With LDA, we obtain for B2 cobalt monosilicide ((111) biaxial strain, ε_∥ = +3.6%, ε_⊥ = 0) a DOS within ~0.2 eV of E_F of 0.858 states/eV per atom, an average electron speed at the Fermi level of 2.520 10⁵ m/s, a spin polarisation near the Fermi level of -55.63 %, a largest atomic spin magnetic moment of 0.566 μ_B, an E_strained − E_unstrained of 38.02 meV per atom and a mean in-plane stress (negative in compression) of 15.10 GPa.

With r²SCAN, we obtain for Pd2MnNiO4 [C2/m] (remark: doubtful: it includes the strain energy of another functional's geometry) an E_form of -1.2 eV per atom.

With SCAN, we obtain for PbS2 [I4/mcm] an E_form of -0.4 eV per atom.

With r²SCAN, we obtain for VCoSi [F-43m] an average electron effective mass of 0.38 m_0.